At the HSE06 level, InTe (Fm-3m) (-1% uniaxial strain along [111]) (remark: without LO-TO splitting) shows a highest phonon wavenumber at q = 0 (without LO–TO splitting) of 81 1/cm.

At the r²SCAN level, RbReCl6 (R-3, No. 148) (cell parameters taken from CsReCl6) (remark: without LO-TO splitting) shows a highest phonon wavenumber at q = 0 (without LO–TO splitting) of 368 1/cm.

According to PET-MAD-S 1.6 (machine-learned potential), SrThF6 (Fm-3m, No. 225) (remark: without LO-TO splitting) has a highest phonon wavenumber at q = 0 (without LO–TO splitting) of 615 1/cm.

At the PET-MAD-S 1.6 (machine-learned potential) level, TaTiRu3 (Cmcm, No. 63) (remark: without LO-TO splitting) shows a highest phonon wavenumber at q = 0 (without LO–TO splitting) of 282 1/cm.

According to PET-MAD-S 1.6 (machine-learned potential), CaSnTe2 (P4/mmm) (remark: without LO-TO splitting) has a highest phonon wavenumber at q = 0 (without LO–TO splitting) of 164 1/cm.

According to rVV10, ScBr2Cl (P1, No. 1) (remark: without LO-TO splitting) has a highest phonon wavenumber at q = 0 (without LO–TO splitting) of 314 1/cm.

According to r²SCAN, MoAs (P-6m2, No. 187) (cell parameters taken from MoP) (remark: without LO-TO splitting) has a highest phonon wavenumber at q = 0 (without LO–TO splitting) of 361 1/cm.

According to r²SCAN, RbMgAs3O6 (R3) (remark: without LO-TO splitting) has a highest phonon wavenumber at q = 0 (without LO–TO splitting) of 872 1/cm.

At the r²SCAN level, VRh (Cmmm, No. 65) (remark: without LO-TO splitting) shows a highest phonon wavenumber at q = 0 (without LO–TO splitting) of 328 1/cm.

According to r²SCAN, ordered Hg0.25Cd0.75S0.5Se0.5 (R3m, No. 160) (remark: without LO-TO splitting) has a highest phonon wavenumber at q = 0 (without LO–TO splitting) of 281 1/cm.

At the GAM level, Ba6Sr2MgCa3 (Imm2, No. 44) (+1.5% uniaxial deformation along [100]) (remark: without LO-TO splitting) shows a highest phonon wavenumber at q = 0 (without LO–TO splitting) of 147 1/cm.

In the lab, MgTe (phase not stated) shows a zone-centre TO phonon of 235 cm⁻¹ (300 K, Raman spectroscopy). At the PBEsol level, MgTe (Fm-3m, No. 225) (remark: without LO-TO splitting) shows a highest phonon wavenumber at q = 0 (without LO–TO splitting) of 156 1/cm.

According to PBEsol, AgCuAl2 (I4/mmm) (remark: without LO-TO splitting) has a highest phonon wavenumber at q = 0 (without LO–TO splitting) of 287 1/cm.

According to PET-MAD-S 1.6 (machine-learned potential), Zn3Cd3Se2Te4 (P3m1, No. 156) (remark: without LO-TO splitting) has a highest phonon wavenumber at q = 0 (without LO–TO splitting) of 219 1/cm.

At the PET-OMat-S (machine-learned potential) level, CdNi2AuN (P4/mmm, No. 123) (remark: without LO-TO splitting) shows a highest phonon wavenumber at q = 0 (without LO–TO splitting) of 483 1/cm.

According to optPBE-vdW, PtTe5 (Cmmm, No. 65) (remark: without LO-TO splitting) has a highest phonon wavenumber at q = 0 (without LO–TO splitting) of 152 1/cm.

At the PBEsol level, Rb2TeS2 (Cmc21) (+2% biaxial strain in the (001) plane) (remark: without LO-TO splitting) shows a highest phonon wavenumber at q = 0 (without LO–TO splitting) of 315 1/cm.

According to MACE-MPA-0 (machine-learned potential), AlB2-type NbB2 (P6/mmm, No. 191) (sheared by +2.4% between the [11-20] and [0001] axes) (remark: without LO-TO splitting) has a highest phonon wavenumber at q = 0 (without LO–TO splitting) of 761 1/cm.

According to PBEsol, Y2ZnAl (P4/mmm, No. 123) (remark: without LO-TO splitting) has a highest phonon wavenumber at q = 0 (without LO–TO splitting) of 238 1/cm.

According to r²SCAN, ordered In0.5Ga0.5BN2 (I-42m, No. 121) (pressure: 4.5 GPa) (remark: without LO-TO splitting) has a highest phonon wavenumber at q = 0 (without LO–TO splitting) of 923 1/cm.

At the PBEsol level, Cs3BrI2 (P-3m1, No. 164) (remark: without LO-TO splitting) shows a highest phonon wavenumber at q = 0 (without LO–TO splitting) of 84 1/cm.

At the CHGNet 0.3.0 (machine-learned potential) level, Ni4Au (R-3m, No. 166) (remark: without LO-TO splitting) shows a highest phonon wavenumber at q = 0 (without LO–TO splitting) of 275 1/cm.

At the PET-OMat-S (machine-learned potential) level, Li3TaSe4 (P-43m, No. 215) (remark: without LO-TO splitting) shows a highest phonon wavenumber at q = 0 (without LO–TO splitting) of 371 1/cm.

According to r2SCAN+D3(BJ), Ga2PbBr6 (R3) (-1.5% biaxial strain in the (0001) plane) (remark: without LO-TO splitting) has a highest phonon wavenumber at q = 0 (without LO–TO splitting) of 314 1/cm.